{"compound": "ZrTiSn", "space_group": "P4/nmm, tetragonal", "method": "r2SCAN meta-GGA", "R(450 nm) [%]": 53, "R(550 nm) [%]": 51, "R(633 nm) [%]": 52, "R(650 nm) [%]": 51}
{"compound": "RbTlMnCl₄", "space_group": "P2₁/m, monoclinic", "method": "r2SCAN+U+rVV10", "V/N [Å3/atom]": 30}